C substituting for N in a sheet of ZrNBr (1 in 8) was studied in LDA, where its energy of substitution equals 4.75 eV. Vanadium on the molybdenum site (site 3 of 3) in trigonal Mo₃S₇TeW in P3m1, no. 156 (1/9 substitution) was studied in PET-OMat-S+D3(BJ) (machine-learned potential), where its energy of substitution equals -0.07 eV. Selenium on the nitrogen site (SeN) (site 3 of 4) in monoclinic AlN₆Sc₅ in P2/m, no. 10 (1/12 substitution) was studied in PBEsol, where its energy of substitution equals 3.38 eV. I substituting for Se in trigonal Se in P3221 (1 in 27) was studied in rev-vdW-DF2 (remark: doubtful: it includes the strain energy of another functional's geometry), where its energy of substitution equals 0.45 eV. Within PBE+D3, sulfur on the bromine site (SBr) in rhombohedral potassium bromide in R3̄m, no. 166 ((111)-oriented, in-plane biaxial strain of -2.4%, 1 of 16 sites doped) (remark: doubtful: it includes the strain energy of another functional's geometry) is found to have an energy of substitution of 3.33 eV. Cu substituting for Zn in MgZnO2 in P4/mmm (under -1.5% of biaxial strain in the (001) plane, 1 in 8) was studied in LDA (remark: doubtful: it includes the strain energy of another functional's geometry), where its energy of substitution equals 2.27 eV. Within rSCAN, cadmium on the aluminum site (CdAl) in trigonal AlInN₂ in P3m1, no. 156 (1/9 substitution) (remark: doubtful: it includes the strain energy of another functional's geometry) is found to have an energy of substitution of 4.87 eV. Within LDA, B substituting for Si (next to 1 Si and 3 Sn) in SnSi2 in P-3m1 (1 in 16) (remark: doubtful) is found to have an energy of substitution of 0.68 eV. Si substituting for N (site 7 of 8) in YSc5In2N8 in R3m (1 in 24) was studied in optB88-vdW (remark: doubtful: it includes the strain energy of another functional's geometry), where its energy of substitution equals 5.67 eV. Within PBE, arsenic on the germanium site (AsGe) (next to 1 Ge and 3 Si) in triclinic GeSi₂ in P1, no. 1 (1/8 substitution) (remark: doubtful: it includes the strain energy of another functional's geometry) is found to have an energy of substitution of 0.42 eV. Scandium on the hafnium site (ScHf) (next to 4 S and 2 Se) in monoclinic Hf₃S₅Se₃Zr in Cm, no. 8 (1/6 substitution) was studied in LDA (remark: doubtful: it includes the strain energy of another functional's geometry), where its energy of substitution equals 0.14 eV. Germanium on the tantalum site (GeTa) in cubic Ba₂O₆RuTa in Fm3̄m, no. 225 (1/4 substitution) was studied in PBEsol, where its energy of substitution equals 5.64 eV. Within PBE, lithium on the zinc site (LiZn) in cubic Laves phase MgZn₂ (1/16 substitution) (remark: doubtful) is found to have an energy of substitution of -0.35 eV. Within PET-OMat-S (machine-learned potential), lead on the bismuth site (PbBi) in hexagonal Al₂Bi₂Cl₈Cu₂S₃ in P6₃/m, no. 176 (1/4 substitution) (remark: doubtful: it includes the strain energy of another functional's geometry) is found to have an energy of substitution of -0.36 eV. Zinc on the aluminum site (ZnAl) in hexagonal AlAu₂Mg in P6₃/mmc, no. 194 (1/8 substitution) was studied in PET-OMAD-S (machine-learned potential), where its energy of substitution equals 0.40 eV. Aluminum on the tin site (AlSn) in tetragonal Cd₆SbSn in P4/mmm, no. 123 (1/4 substitution) was studied in revPBE (remark: doubtful: it includes the strain energy of another functional's geometry), where its energy of substitution equals 0.36 eV. Within PET-MAD-S 1.6 (machine-learned potential), silver on the copper site (AgCu) in tetragonal copper cobalt sulfide in I4₁/amd, no. 141 (1/4 substitution) is found to have an energy of substitution of 0.84 eV. Within r2SCAN, Ga substituting for Al in wurtzite AlN in P63mc (under +2.4% of biaxial strain in the (0001) plane, 1 in 36) is found to have an energy of substitution of 1.93 eV. Iodine on the tellurium site (ITe) in rock-salt lanthanum monotelluride in Fm3̄m, no. 225 (1/16 substitution) was studied in PBEsol, where its energy of substitution equals 0.78 eV. Germanium on the indium site (GeIn) in tetragonal BInSb₂ in P4̄m2, no. 115 (1/8 substitution) was studied in PET-OMat-S (machine-learned potential), where its energy of substitution equals 0.34 eV. Within PBEsol, carbon on the nitrogen site (CN) (site 4 of 4) in α-silicon nitride in P31c, no. 159 (1/16 substitution) is found to have an energy of substitution of 4.13 eV. Gallium on the silicon site (GaSi) (site 2 of 2) in trigonal C₂SiZr in P3m1, no. 156 (1/8 substitution) was studied in PBE, where its energy of substitution equals 1.81 eV. Phosphorus on the selenium site (PSe) (next to 1 Bi and 2 Sb) in orthorhombic BiI₂SbSe₂ in Pmn2₁, no. 31 (1/8 substitution) was studied in PBE+D3 (remark: doubtful: it includes the strain energy of another functional's geometry), where its energy of substitution equals 1.74 eV. Within PBEsol, Mo substituting for Re in MgTaReZn in F-43m (1 in 8) is found to have an energy of substitution of 0.65 eV.